DFT results

Ga adatom on a freestanding GaSe monolayer by r2SCAN+rVV10 (remark: not checked against measurements) → formation energy when neutral (from solid Ga) 2.22 eV, formation energy when neutral (Ga-rich) 2.22 eV, formation energy when neutral (Se-rich) 3.48 eV